DFT results

molybdenite (MoS2) (space group P6_3/mmc, hexagonal), (0001)-oriented surface, top layer S, then Mo, from the bulk band edges
functional: r2SCAN+rVV10
electron affinity: 4.45 eV
experiment: MoS2 (P63/mmc): electron affinity = 4 eV

trigonal SrCd2As2 (10-11) surface (space group P-3m1, trigonal), top layer Cd, then As, from the bulk band edges
functional: HSE
ionization energy: 4.01 eV

trigonal Gd2GeCl2 (space group P-3m1, trigonal)
functional: r2SCAN+rVV10
layer strain when freed: -0.4 %
layer spacing in the crystal: 9.11 Å
shortest contact between layers: 3.64 Å

cubic Gd2V2O7 (space group Fd-3m, cubic)
functional: r2SCAN+U
net moment: 0.18 μB/atom

trigonal TaNbC (01-11) surface (space group P3m1, trigonal), top layer Nb, then C
functional: r²SCAN
work function: 4.39 eV

orthorhombic MgGeN2 (space group Pna21), N on Ge's site
functional: r2SCAN with HSE06 band edges
zero phonon line (electron capture at charge +1): 2.32 eV
relaxation energy (electron capture at charge +1): 2.40 eV
mean phonon energy (electron capture at charge +1): 33 meV
lower bound on the Huang Rhys factor (electron capture at charge +1): 73.7
classical barrier to nonradiative capture (electron capture at charge +1): 0.00 eV

orthorhombic CaZn (110) surface (space group Cmcm, orthorhombic), top layer Ca, then Zn
functional: r²SCAN
work function: 2.55 eV

monoclinic BiInTeS2 (space group P2_1/m, monoclinic), missing In atom (VIn), at the defect's most favorable μ limit
functional: r2SCAN+rVV10 with HSE06 band edges
remark: further charges may be stable
formation energy with Fermi level in mid gap: 0.67 eV

tetragonal Mn11Pd21 (100) surface (space group P4/mmm, tetragonal), top layer MnPd7, then Mn4Pd4 and, on the other side, top layer Mn4Pd4, then Mn2Pd6
functional: r²SCAN
mean surface energy: 1.65 J/m²
mean tensile surface stress averaged over directions: 1.7 N/m

rhombohedral CuHPO4 (10-11) surface (space group R-3, rhombohedral), top layer CuHO2, then O and O, from the bulk band edges
functional: HSE
electron affinity: 4.62 eV

4H-AlN, N antisite on the Al site (NAl), site at 0 0 0, multiplicity 2, Wyckoff letter a
functional: r2SCAN with HSE06 band edges
remark: further charges may be stable
unpaired electrons (charge +2): 0.00
unpaired electrons (charge +1): 1
unpaired electrons (charge 0): 0.00
unpaired electrons (charge -1): 1

C8H6Br2Cl2CuN4 (space group P21/c), (100) surface, ending in Br over Cl
functional: r2SCAN+rVV10
outer atoms move out from slab middle (Br): 0.06 Å

monoclinic ZnRuO4 (001) surface (space group P2/c, monoclinic), top layer O, then O and ZnRu
functional: r²SCAN
surface energy: 0.94 J/m2

tetragonal Ba3TiO5 (101) surface (space group I4/mcm, tetragonal), top layer a half layer of O, then O and Ba
functional: r²SCAN
calculated gap at face: 3.08 eV

tetragonal MgP2 (space group P4_32_12, tetragonal), Ge-on-P substitution (GeP), 8b site (0.2, 0.72, 0.44), under growth conditions most favorable to the defect
functional: r2SCAN with HSE06 band edges
formation energy with Fermi level at valence band top (charge +1): 0.89 eV
formation energy with Fermi level at valence band top (charge 0): 1.32 eV
formation energy with Fermi level at valence band top (charge -1): 2.50 eV

orthorhombic Sc4O (001) surface (space group Cmce, orthorhombic), top layer a half layer of O, then Sc
functional: r²SCAN
outer atoms move out from slab middle (O): -0.32 Å

monoclinic ordered IrGe0.75Si0.25 (101) surface (space group Pm, monoclinic), top layer Ge, then Ge and 2 Ir
functional: r²SCAN
work function: 4.92 eV

orthorhombic UMoC2 (102) surface (space group Pnma, orthorhombic), top layer U, then C, U and MoC2
functional: r²SCAN
tensile surface stress averaged over directions: 1.9 N/m

triclinic C20H14N2O8 (space group P-1, triclinic), missing H atom (VH), 2i site at (0.38, 0.3, 0.01), in equilibrium with the host's decomposition products
functional: r2SCAN+rVV10 with HSE06 band edges
remark: further charges may be stable
formation energy with Fermi level in mid gap: 1.53 eV

Ba3AlO (space group Pm-3m), (100) surface, ending in half a plane of Ba2O over BaAl
functional: r2SCAN+rVV10
work function: 2.07 eV

Mg2Ga2SeS4 (space group P-3m1), Zn on Ga's site, in the growth that favours it most
functional: r2SCAN+rVV10 with HSE06 band edges
formation energy with Fermi level at valence band top (charge 0): 0.32 eV
formation energy with Fermi level at valence band top (charge -1): 0.48 eV

tetragonal Y5Pt2Sb (101) surface (space group I4/mcm, tetragonal), top layer Y, then Y and Pt
functional: r²SCAN
work function: 2.79 eV

CuMn(PO4)2 (space group P21/m), (011) surface, ending in O over Cu and O
functional: r²SCAN
surface energy: 0.67 J/m2

NaZnP (space group P4/nmm), Al on Zn's site
functional: DD-RSH-CAM
transition level above valence band (+1/0): 2.14 eV
transition level below conduction band (+1/0): 0.02 eV

monoclinic SrCo4O8 (100) surface (space group C2/m, monoclinic), top layer 2 O, then SrCo2, from the bulk band edges
functional: r2SCAN+U
electron affinity: 4.32 eV

ZrGe0.75Si0.25 (space group Pnma), random alloy
functional: r²SCAN
volume: 18.5 Å³/atom

cubic Au3NbTe4 (space group P-43m, cubic), missing Te atom (VTe)
functional: r2SCAN+rVV10 with HSE06 band edges
emission width at 300 K (hole capture at charge -1): 0.17 eV

monoclinic MnVTe4 (space group P2/m, monoclinic)
functional: r2SCAN+rVV10
states at Fermi level with spin-orbit coupling: 0.38 per eV per atom

skutterudite CeRu4P12 (211) surface, top layer P, then CeRu2 and, on the other side, top layer P, then P, P, P and Ru2P2
functional: r²SCAN
mean surface energy: 1.78 J/m²
mean tensile surface stress averaged over directions: 0.0 N/m

orthorhombic Sc2Te3 (103) surface (space group Fddd, orthorhombic), top layer Sc2Te3, then Sc2Te3, from the bulk band edges
functional: r2SCAN+rVV10
ionization energy: 4.89 eV

CaLaCo2Ge4 (space group Amm2), (011) surface, ending in La over Ge and, on the other side, ending in Ca over Ge
functional: r²SCAN
mean surface energy: 1.06 J/m²
mean tensile surface stress averaged over directions: 1.0 N/m

orthorhombic SrCu4S3 (001) surface (space group Cmcm, orthorhombic), top layer SrS, then Cu, from the bulk band edges
functional: r²SCAN
electron affinity: 3.11 eV